Computed values

1. In3La3NiPt2 (space group P31m, no. 157), neutral indium self-interstitial, 27 atoms/cell: optB86b-vdW (remark: doubtful: the average over energy may be far from the value at the Fermi level itself, and can even change the other way) average DOS within approximately ±0.4 eV of the Fermi level 0.585 states/eV per atom